Computed values

formula & symmetry & method & incompressibility [GPa] \\
\hline
Cu3AgSb4 & Cm & PET-OMat-S (machine-learned potential) & 72 \\